Simulation summary

PET-OMat-S+D3(BJ) (machine-learned potential) run on ordered Sc₀.₅Ga₀.₂₅Al₀.₂₅N (space group P4/mmm, No. 123), -2.4% biaxial strain in the (001) plane finished: cell volume per atom = 9.9 Å3/atom